Compound, Theory, Remark, Thermodynamic threshold (T = 0 K) [eV]
gas-phase dissociative electron attachment e⁻ + CrCpF → CrCp + F⁻, CCSD(T)//ωB97X-D3(BJ), not checked against measurements, 2.49
gas-phase dissociative ionization e⁻ + Y(NH2)(NEtMe)2 → Y(NEtMe)2⁺ (rearranged) + NH2 + 2 e⁻, PBE0-D3(BJ)//ωB97X-D3(BJ), not checked against measurements, 8.85